Computed values

Within rev-vdW-DF2, the MoO(OH)I₂/Mo(110) adsorption system is found to have a shortest bond from adsorbate Mo to surface Mo of 2.37 Å, a shortest bond from adsorbate I to surface Mo of 2.82 Å, a shortest bond from adsorbate O to surface Mo of 2.06 Å, a longest Mo-I bond length within the adsorbate of 3.21 Å, a longest Mo-O bond length within the adsorbate of 2.33 Å and a O-H bond length within the adsorbate of 0.98 Å.